adsorbate-free Pt(111), one impact of a neutral 4 eV Xe atom, polar angle of incidence 45°, impact parameters of 0.70 Å and 1.57 Å with respect to two first-layer Pt atoms, surface temperature 0 K, evaluated when the force on the projectile peaks
functional: r²SCAN
remark: not checked against measurements; one trajectory, not a mean
relative potential energy (reference: substrate at rest, projectile far from the surface): 1.85 eV

bare W(110), one impact of a neutral 35 eV Ar atom, incident along the normal, aimed at a point 0.1 Å from the highest W atom, on a line that passes 0.10 Å from W at the top and 1.48 Å from W 2.1 Å below the top, slab at 0 K, at the moment of the greatest force on the projectile
functional: PBEsol on r2SCAN geometries
remark: not checked against measurements; one trajectory, not a mean
relative potential energy (reference: substrate at rest, projectile far from the surface): 28.44 eV

Si(100)-(2×1) with Br-saturated dimers (1 Br on each dimer Si), one impact of a neutral 15 eV Ar atom, incident along the normal, on a line that passes 0.93 Å from Br 2.1 Å above the top and 0.70 Å from Si at the top, slab at 0 K, at the moment of the greatest force on the projectile
functional: r2SCAN+rVV10 on r2SCAN geometries
remark: not checked against measurements; one trajectory, not a mean
relative potential energy (reference: substrate at rest, projectile far from the surface): 8.32 eV

Si0.5Ge0.5(100)-(2×1), with one Cl on each dimer atom, one impact of a neutral 25 eV Ar atom, incident along the normal, on a line that passes 1.58 Å from Cl 1.9 Å above the top and 1.82 Å from Si 2.5 Å below the top, slab at 0 K, at the moment of the greatest force on the projectile
functional: RPBE on r2SCAN geometries
remark: not checked against measurements; one trajectory, not a mean
relative potential energy (reference: substrate at rest, projectile far from the surface): 6.45 eV